DFT results

Compound & Case & Method & Theoretical Γ-point band gap (72-atom sheet supercell) [eV] \\
\hline
one HCl on free-standing 1L h-BN with a ring hexavacancy (6 edge atoms, one H each) & at the transition state for passing through & HSE06-D3(BJ) on r2SCAN+rVV10 geometries & 5.63 \\